formula  symmetry  case  theory  result
tetragonal NbRu$_3$Co$_2$Al$_4$  No. 99  neutral V$_{Al}$ defect (site 3 of 4), 40-atom simulation cell  r2SCAN  mean density of states in a window of roughly ±0.4 eV centred on E$_F$ 0.552 states/eV per atom; spin polarization around the Fermi energy 3.04 %; net μ$_{spin}$ per cell 9.347 μB; maximum atom-resolved spin moment 1.433 μB
tetragonal IrPd$_8$  No. 139  (001) facet, film thickness 3.9 Å  r2SCAN  mean density of states in a window of roughly ±0.2 eV centred on E$_F$ 1.474 states/eV per atom
hexagonal MgPdGa  No. 189  (10-10) facet, film thickness 21.3 Å  HSEsol  WF 4.32 eV
BaCaTe2  R-3m  -  r2SCAN  cell volume per atom 38.0 Å³/atom